First-principles data

| Compound | Space group | System | Functional | Result |
|---|---|---|---|---|
| W6S8TeSe3 | Cm | - | rev-vdW-DF2 | atomic volume 19.8 Å3/atom |
| MgNi2In4(10-11) surface | R-3m | thickness t = 3.7 Å | LDA | electron work function 4.25 eV |